{"compound": "Ti segregated at the Σ9 (114)[1-10] symmetric tilt grain boundary in fcc Ir", "system": "solute swapped for an Ir atom 2.9 Å from the plane of the boundary, one per 1.25 nm² of boundary area", "method": "DFT (r2SCAN)", "remark": "this method missed its lab check", "segregation energy from a substitutional site in bulk Ir (negative if bound) [eV]": 0.00}